r2SCAN+U predicts that Al1 Ca2 Co1 O5 (P2₁/c) has a calculated direct gap E$_{g}$^dir of 0.88 eV.
r2SCAN meta-GGA gives NbLuO$_{3}$ (P2$_{1}$, monoclinic) a formation enthalpy of -3.29 eV/atom.
PBE0 gives LiCs$_{2}$Cl$_{3}$ (Pnma, orthorhombic) a calculated E$_{gap}$ of 7.05 eV.
r2SCAN meta-GGA predicts that the (010) facet of MoCo$_{3}$N$_{4}$ (Pmn2$_{1}$, orthorhombic) has a surface energy σ of 1.04 J/m2.